First-principles data

compound & system & functional & remark & result \\
\hline
low-density amorphous InGaZnO4 (5.53 g/cm³) & Zn atom (bonded to 4 O at 1.90 to 2.10 Å), quenched sample no. 8, free of defects & HSE06 on r²SCAN geometries & such values missed their lab check; a learned potential made the glass & quadrupole coupling C_Q of ⁶⁷Zn 25.4 MHz \\
amorphous ternary oxide containing indium and zinc in a mole ratio of 1 to 2 & Zn atom (bonded to 4 O; to 5 O without the defect; 3.31 Å from the defect) at an O vacancy holding one H (charge -1; as H on metal; the missing O was bonded to 2 In and 2 Zn; nearest metals Zn at 1.9 Å, Zn at 2.0 Å, In at 2.2 Å, In at 2.4 Å and Zn at 3.3 Å) & r2SCAN meta-GGA & such values missed their lab check; a learned potential made the glass; it may ionize in a larger cell; metals trap two of the electrons, and in HSE06 such forms are almost never as stable as charge +1 & quadrupole coupling C_Q of ⁶⁷Zn -17.2 MHz; field-gradient asymmetry η 0.31 \\
amorphous Ga-Zn oxide (Ga:Zn = 1:1) & Zn atom (bonded to 4 O at 1.92 to 2.02 Å), defect-free, quenched sample 2 & r2SCAN meta-GGA & such values missed their lab check; a learned potential made the glass & quadrupole coupling C_Q of ⁶⁷Zn -12.2 MHz; field-gradient asymmetry η 0.67 \\
amorphous In-Zn oxide (In:Zn = 1:5) & Zn atom (bonded to 4 O; 3.73 Å from the defect) at an O vacancy holding one H (charge -1; as H on metal; the missing O was bonded to 4 Zn; nearest metals Zn at 1.8 Å, Zn at 1.9 Å, Zn at 2.1 Å, Zn at 2.7 Å and Zn at 3.1 Å) & LAK on r²SCAN geometries & such values missed their lab check; a learned potential made the glass; it may ionize in a larger cell; metals trap two of the electrons, and in HSE06 such forms are almost never as stable as charge +1 & quadrupole coupling C_Q of ⁶⁷Zn 12.5 MHz \\